DFT results

LAK on r2SCAN geometries run on amorphous In-Ga-Zn oxide (In:Ga:Zn = 5:1:3), O atom (bonded to 2 In and 1 Ga; 2.88 Å from the defect) at an O vacancy (charge 0; the missing O was bonded to 2 In, 1 Ga and 1 Zn; nearest metals In at 1.7 Å, In at 1.9 Å, Zn at 2.6 Å, Ga at 3.2 Å and Ga at 3.3 Å) (remark: such values missed their lab check; a learned potential made the glass) finished: quadrupole coupling C_Q of ¹⁷O = 4.82 MHz
LAK on r2SCAN geometries run on amorphous In-Zn-O with In:Zn = 1:5, O atom (bonded to 4 Zn; 3.88 Å from the defect) at interstitial H (charge -1; as a hydroxyl; nearest metals Zn at 2.4 Å, Zn at 2.6 Å, Zn at 2.7 Å, Zn at 2.9 Å and Zn at 3.0 Å) (remark: such values missed their lab check; a learned potential made the glass; it may ionize in a larger cell; metals trap two of the electrons, and in HSE06 such forms are almost never as stable as charge +1) finished: quadrupole coupling C_Q of ¹⁷O = -1.85 MHz
HSE06 on r2SCAN geometries run on amorphous Ga-Zn-O with Ga:Zn = 1:2, O atom (bonded to 2 Ga and 1 Zn at 1.85 to 2.01 Å), quenched sample no. 4, free of defects (remark: such values missed their lab check; a learned potential made the glass) finished: quadrupole coupling C_Q of ¹⁷O = 4.41 MHz
LAK on r2SCAN geometries run on melt-quenched amorphous InGaZnO₄ (quench rate 3 K/ps), O atom (neighbours Zn at 1.86 Å (which has 4 O), Ga at 1.88 Å (4 O), Ga at 2.00 Å (5 O); 3.58 Å from the defect) at an O vacancy with one H 2.3 Å away (charge -1; as H on metal; the missing O was bonded to 2 In and 1 Ga; the metals nearest to the vacant site are Ga at 1.4 Å, In at 1.8 Å, In at 2.2 Å, Ga at 3.3 Å and Zn at 3.5 Å) (remark: such values missed their lab check; a learned potential made the glass; metals trap two of the electrons, and in HSE06 such forms are almost never as stable as charge +1) finished: quadrupole coupling C_Q of ¹⁷O = 2.99 MHz, field-gradient asymmetry η = 0.28
HSE06 on r2SCAN geometries run on amorphous In-Zn-O with In:Zn = 1:1, O atom (bonded to 1 In and 3 Zn at 1.89 to 2.21 Å), quenched sample no. 5, free of defects (remark: such values missed their lab check; a learned potential made the glass) finished: quadrupole coupling C_Q of ¹⁷O = 2.53 MHz
DFT-r2SCAN run on a-InGaZnO (In:Ga:Zn = 2:1:2), O atom (bonded to 1 In, 1 Ga and 1 Zn; 2.86 Å from the defect) at interstitial H (charge -1; as H on metal; nearest metals Zn at 1.6 Å, In at 1.9 Å, Ga at 3.4 Å, Zn at 3.5 Å and Zn at 3.5 Å) (remark: such values missed their lab check; a learned potential made the glass; usually not the lowest form at this charge) finished: quadrupole coupling C_Q of ¹⁷O = 4.46 MHz, field-gradient asymmetry η = 0.87
DFT-r2SCAN run on Ga₂O₃ in the amorphous state, O atom (bonded to 2 Ga at 1.77 to 1.79 Å), quenched sample no. 7, free of defects (remark: such values missed their lab check; a learned potential made the glass) finished: quadrupole coupling C_Q of ¹⁷O = -6.46 MHz, field-gradient asymmetry η = 0.13
DFT-r2SCAN run on a-InGaZnO (In:Ga:Zn = 2:1:1), O atom (bonded to 2 In and 1 Zn; 3.08 Å from the defect) at an O vacancy (charge +2; the missing O was bonded to 2 Ga and 1 Zn; nearest metals Ga at 1.8 Å, Zn at 1.9 Å, Ga at 2.7 Å, Ga at 2.7 Å and Ga at 3.4 Å) (remark: such values missed their lab check; a learned potential made the glass) finished: quadrupole coupling C_Q of ¹⁷O = 4.64 MHz, field-gradient asymmetry η = 0.51